Compound & Space group & System & Functional & Volume [Å³/atom] \\
\hline
lithium zirconium sulfide (LiZr2S3) & C2/m, #12 & NM calculation & DFT-r2SCAN & 18 \\
Sr2ZnSeO6 & I4/m, #87 & - & DFT-r2SCAN & 12 \\